Co2DySi2(100) surface (I4/mmm), film thickness 3.8 Å
functional: r2SCAN
remark: doubtful: the cell isn't fully relaxed
electronic density of states near the Fermi level (within about 0.2 eV): 1.161 states/eV per atom
DOS spin polarization near EF: -47.39 %
maximum spin magnetic moment on a single atom: 4.624 μB

AgAlCaY(110) surface (F-43m), film thickness 5.1 Å
functional: HSE06
calculated band gap: 0.00 eV